Calculated properties

Formula  Symmetry  Case  Method  Remark  Formation energy [eV atom⁻¹]  expt.
monoclinic Ta2TiO6  C2/m  C2/m order with 33% unlike pairs  GGA-PBEsol  doubtful  -2.9  -
Li3N  P6/mmm  -  GGA-PBEsol  -  -0.4  formation enthalpy -164.6 kJ/mol (298 K)
trigonal AgAuCu3In  P-3m1  P-3m1 order with 100% unlike pairs  rev-vdW-DF2  doubtful: it includes the strain energy of another functional's geometry  0.0  -
tetragonal Ag2AuSbTe4  I-42m  -  GGA-PBEsol  -  0.0  -
tetragonal YbGa2Al2  I4/mmm  -  SevenNet-l3i5 (machine-learned potential)  -  -0.4  -
orthorhombic Pd2GeSi  Pmc21  -  WC  doubtful: it includes the strain energy of another functional's geometry  -0.5  -
Nb3GaN  Cmcm  -  r2SCAN meta-GGA  -  -0.8  -
monoclinic Pt4CoNiCu8  P2/m  -  GGA-PBEsol  -  0.0  -
monoclinic Cd3SbI3  Pm  -  DFT-LDA  doubtful: it includes the strain energy of another functional's geometry  -0.5  -
Na3NiO2  P42/mnm  -  mBEEF  -  -1.2  -
monoclinic SnSi3Se8  C2  -  MACE-MPA-0 (machine-learned potential)  -  -0.4  -
orthorhombic TiMo2TaSi4  Pmm2  -  r2SCAN meta-GGA  -  -0.3  -
monoclinic Mo3TiS7Te  Pm  -  rev-vdW-DF2  -  -1.0  -
rhombohedral Pb2CdSnTe4  R3m  -  PET-MAD-S 1.6 (machine-learned potential)  -  -0.4  -
trigonal Nb2Pt2Se5Te3  P3m1  -  HSE06 hybrid DFT  doubtful: it includes the strain energy of another functional's geometry  -0.5  -
orthorhombic Ag5Al4  Immm  -  PET-OMAD-S (machine-learned potential)  -  -0.1  -